Formula	Space group	Case	Method	Largest local spin magnetic moment μ_spin [μB]
PbFCl-type TbOCl	-	-	r2SCAN meta-GGA	5.886
NaMn3O6	C2/m	(010)-oriented surface, 12.6-Å-thick slab	r2SCAN meta-GGA	3.276
Be2PN3	Cmc21	Se substituting for N (next to 3 Be and 1 P), 1 in 18	r2SCAN meta-GGA	0.148
VMn3Te8	R-3m	free-standing 2D crystal, 1L	HISS	4.064